r2SCAN meta-GGA predicts that near-interface regular Si-Si bond in SiO₂ on Si(001) (0.2 Å into the amorphous SiO2 from interface 2, total charge 0, reaction: Si-Si + HCl → Si-Cl + H-Si) (remark: one path at one site in one model; an end point may not be fully relaxed; more than one step, with one saddle converged; not checked against measurements) has an energy of the transition state relative to the neutral site alone and HCl in the gas of 2.82 eV.
HSE06 hybrid DFT predicts that an O vacancy near the interface of HfO2/SiO2 on Si0.75Ge0.25(001) strained to Si (0.3 Å into the Si0.75Ge0.25 from interface 1, the upper (001) face of Si0.75Ge0.25 against SiO2, total charge 0, reaction: among the atoms of Si-Si + HCl, a step that breaks Si-Si and O-H and forms Si-H and Si-H) (remark: one path at one site in one model; a more direct path may be much lower; not checked against measurements) has an energy of the transition state relative to the neutral site alone and HCl in the gas of 1.12 eV.
r2SCAN+rVV10 gives a regular indium–oxygen bond near the interface of amorphous SiO₂ deposited on amorphous InGaZnO₄ (model 2) (0.4 Å into the amorphous SiO2 from interface 1, total charge 0, reaction: among the atoms of In-O + HCl, a step that breaks In-O, In-O and In-O and forms In-O, In-O, In-Cl and Zn-O) (remark: one path at one site in one model; a more direct path may be much lower; an end point may not be fully relaxed; may include a change elsewhere in the stack; not checked against measurements) an energy of the transition state relative to the neutral site alone and HCl in the gas of 1.03 eV.